First-principles data

* Ca₂Pt₂Cd in Immm: DFT-r2SCAN electrons per atom (filled shells, Pt 5d) 9.4, band centre from the Fermi level (filled shells, Pt 5d) -3.08 eV, electrons per atom (filled shells, Cd 4d) 10, band centre from the Fermi level (filled shells, Cd 4d) -9.14 eV
* MgThNpO₆ in P3̄1c: r²SCAN+U electrons per atom (filled shells, Np 5f) 3.5, band centre from the valence band top (filled shells, Np 5f) -1.45 eV, electrons per atom (filled shells, O 2p) 4.7, band centre from the valence band top (filled shells, O 2p) -2.14 eV